First-principles data

r2SCAN+D4 run on germanium diiodide [P6₃/mmc] finished: conduction-band density of states effective mass = 0.89 m0, smallest splitting between the lowest and next conduction bands near the conduction band minimum = 0.36 eV, electron effective mass in the lightest direction = 0.56 m0, heaviest principal electron mass = 0.57 m0, energy of the next band above the CBM at the same k-point, relative to the CBM = 0.56 eV, density of states effective mass of holes mdh = 4.05 m0